DFT results

At the DFT (r2SCAN) level, the ordered Ga<sub>0.5</sub>Al<sub>0.5</sub>As(11-20) surface [P-3m1] (5.6 Å film) (remark: doubtful: the cell's symmetry or starting geometry may have kept it from a lower structure) shows a mean distance to the nearest neighbour of 2.475 Å, a distance between the film's outermost nuclei of 4.466 Å and a shortest distance between two atoms of 2.450 Å.

According to DFT (r2SCAN), the ZrIrP(10-10) surface [P-62m] (5.5 Å film) has a mean distance to the nearest neighbour of 2.486 Å, a distance between the film's outermost nuclei of 4.335 Å and a shortest distance between two atoms of 2.393 Å.

At the DFT (r2SCAN) level, the Ti<sub>4</sub>NiBi<sub>2</sub>(100) surface [I4/mcm] (10.5 Å film) shows a mean distance to the nearest neighbour of 2.604 Å, a distance between the film's outermost nuclei of 9.111 Å and a shortest distance between two atoms of 2.389 Å.

At the DFT (PBEsol) level, the Ca<sub>2</sub>FeN<sub>2</sub>(001) surface [C2/m] (16.9 Å film) (remark: not the ground state) shows a mean distance to the nearest neighbour of 2.008 Å, a distance between the film's outermost nuclei of 15.53 Å and a shortest distance between two atoms of 1.738 Å.

According to DFT (PBEsol), the NiCr<sub>2</sub>S<sub>4</sub>(001) surface [C2/m] (5.1 Å film) has a mean distance to the nearest neighbour of 2.124 Å, a distance between the film's outermost nuclei of 4.365 Å and a shortest distance between two atoms of 2.058 Å.

At the DFT (r2SCAN) level, the Ta<sub>4</sub>VMn<sub>5</sub>(101) surface [P4/mmm] (5.9 Å film) shows a mean distance to the nearest neighbour of 2.402 Å, a distance between the film's outermost nuclei of 4.900 Å and a shortest distance between two atoms of 2.238 Å.

At the DFT (r2SCAN) level, the MgLa<sub>2</sub>(110) surface [P4/mmm] (7.9 Å film) shows a mean distance to the nearest neighbour of 3.373 Å, a distance between the film's outermost nuclei of 5.549 Å and a shortest distance between two atoms of 3.310 Å.

According to DFT (PBEsol), the samarium oxybromide(100) surface [P4/nmm] (7.8 Å film) has a mean distance to the nearest neighbour of 2.478 Å, a distance between the film's outermost nuclei of 5.825 Å and a shortest distance between two atoms of 2.162 Å.

According to DFT (r2SCAN), the TaPt<sub>3</sub>Ni(110) surface [C2/c] (8.5 Å film) has a mean distance to the nearest neighbour of 2.589 Å, a distance between the film's outermost nuclei of 7.859 Å and a shortest distance between two atoms of 2.557 Å.

At the DFT (r2SCAN) level, the SrLaCo(100) surface [Cmcm] (7.8 Å film) shows a mean distance to the nearest neighbour of 2.872 Å, a distance between the film's outermost nuclei of 7.436 Å and a shortest distance between two atoms of 2.251 Å.

According to DFT (r2SCAN), the (010) surface of ZrGeO4 [P21/c] (4.7 Å film) has a mean distance to the nearest neighbour of 1.857 Å, a distance between the film's outermost nuclei of 4.271 Å and a shortest distance between two atoms of 1.802 Å.

According to DFT (PBEsol), a (100)-oriented film of Mg<sub>2</sub>Zn<sub>2</sub>Al (about 13 Å thick (on the ordered crystal's own axes), with Ca for the outermost Mg) has a mean distance to the nearest neighbour of 2.642 Å, a height between the outermost atoms of 12.62 Å and a distance from a replaced site to the nearest atom of the rest of the film of 3.025 Å.

According to DFT (PBEsol), the U<sub>2</sub>PtC<sub>2</sub>(110) surface [I4/mmm] (4.9 Å film) has a mean distance to the nearest neighbour of 2.148 Å, a distance between the film's outermost nuclei of 2.524 Å and a shortest distance between two atoms of 2.091 Å.

According to DFT (r2SCAN), the HfRuPtSi<sub>2</sub>(100) surface [I-4m2] (3.9 Å film) has a mean distance to the nearest neighbour of 2.351 Å, a distance between the film's outermost nuclei of 3.346 Å and a shortest distance between two atoms of 2.305 Å.

At the hybrid DFT (HSE06) level, the Pb<sub>2</sub>PdCl<sub>6</sub>(001) surface [P2<sub>1</sub>/c] (4.0 Å film) shows a mean distance to the nearest neighbour of 2.447 Å, a distance between the film's outermost nuclei of 3.376 Å and a shortest distance between two atoms of 2.308 Å.

At the hybrid DFT (HSE06) level, the Fr<sub>2</sub>HgF<sub>2</sub>Cl<sub>2</sub>(100) surface [I4/mmm] (9.9 Å film) shows a mean distance to the nearest neighbour of 2.578 Å, a distance between the film's outermost nuclei of 7.629 Å and a shortest distance between two atoms of 2.347 Å.